quadruple perovskite YCr4Cu3O12, manganese dopant on a chromium site, 1 in 8
functional: r2SCAN meta-GGA
remark: doubtful
a: 7.260 Å
average of the 6 shortest interatomic distances from the doping site: 1.906 Å
change in average atomic volume: 0.645 %